Simulation summary

According to GW (G0W0@PBE), rock-salt MgSe [Fm-3m] (+0.75% uniaxial strain along [110]) has a calculated minimum vertical band gap of 3.549 eV. In the lab, unstrained MgSe (zinc blende, F-43m) shows a band gap of 4.05 eV (300 K).